DFT results

With r2SCAN+D3(BJ)-ATM, we obtain for Ba3Hf2O7 (space group I4/mmm, no. 139) an εs of 29.2. Calculations on YBO2Se (space group Cmc21) with r2SCAN+D3(BJ) yield an εs of 9.3.